Computed values

At the r2SCAN level, LaScGa2 (Fm-3m) shows an interband ε2 at 0.5 eV of 7.0, an interband ε2 at 0.75 eV of 24, an interband ε2 at 1 eV of 35, an interband ε2 at 1.25 eV of 43, an interband ε2 at 1.5 eV of 40 and an interband ε2 at 2 eV of 26.
According to r2SCAN, Sr2MgAg4Sn3 (P-4m2, No. 115) has a ρλ product along the least favorable axis of 21.7 ×10⁻¹⁶ Ω m².
At the r2SCAN level, Ca2Au4Zn3Al (P-4m2, No. 115) shows a bulk modulus B of 78 GPa.
At the r2SCAN+U level, CsCuF3 (I4/mcm, No. 140) shows an energy above the convex hull of 4 meV per atom and a density ρ of 5.19 g/cc.
At the r2SCAN level, Sc2ZnIn3 (Fmmm, No. 69) shows an unscreened intraband plasma energy of 3.83 eV, a lowest principal unscreened plasma frequency of 3.78 eV, a ħω of the lowest plasmon of 12.67 eV, a total solar absorptance of an opaque surface of 44 %, a luminous transmittance T_lum for a 10 nm thin film of 23 % and a spectral width of the hyperbolic regime of 0.00 eV.
According to r2SCAN, Sc4Co3Al16 (P4/mmm, No. 123) has a formation energy per atom of -0.5 eV atom⁻¹.
According to HSE06, C24H46Cl2P2Pd (P-1, No. 2) has a computed minimum direct energy gap of 4.17 eV and a computed electronic band gap Eg with SOC included of 4.13 eV.
At the HSE06 level, Fr2RbV3F12 (R-3, No. 148) shows a magnitude of the largest V magnetic moment within atomic spheres of 1.51 Bohr magnetons.